Simulation summary

## InGaZnO₄ (amorphous, quench rate = 3 K/ps), O atom (of a hydroxyl; neighbours Ga at 1.95 Å (which has 5 O), In at 2.12 Å (6 O); H at 0.982 Å; 0.98 Å from the defect) at interstitial H (charge +1; as a hydroxyl; nearest metals Ga at 2.3 Å, Ga at 2.6 Å, In at 2.8 Å, Zn at 2.9 Å and In at 3.0 Å)
LAK ΔSCF on r2SCAN geometries results
remark: a learned potential made the glass; includes a lasting rearrangement of the glass; without the cell's charged background, about 0.2 eV higher per unit of positive charge
core-level O 1s binding-energy shift (relative to its element's mean in the defect-free film): 0.91 eV